Formula, Symmetry, Theory, Volume per atom [A^3/atom]
tetragonal NaCuS2, No. 129, r2SCAN, 19.7
trigonal KMnCrSe2, No. 156, r2SCAN, 24.5